Calculated properties

Q: What does PBEsol give for polar orthorhombic HfO₂ (space group Pca2_1) with 3.12% of the cations replaced by Al and 1.56% of the anions replaced by F (stress-free, one quasi-random Hf31AlO63F cell, uniform polarization reversal with oxygen crossing the cation planes, through Pbcm) (remark: not checked against measurements)?
A: The ΔE_sw (switching barrier) is 160.9 meV per formula unit, the energy of the switched state referenced to the as-built state, dopants staying on the same sites is 0.1 meV per formula unit and the half the switched polarization along c is 69.5 μC/cm².

Q: What does r2SCAN give for polar orthorhombic (Pca21) Hf₀.₅Zr₀.₅O₂ with Gd on 12.5% of the cation sites and Nb on 12.5% of the cation sites (stress-free, one quasi-random Hf12Zr12Gd4Nb4O64 cell, lowest unconstrained path found for polarization reversal in 32 formula units) (remark: not checked against measurements)?
A: The ΔE_sw (switching barrier) is 9.9 meV per formula unit.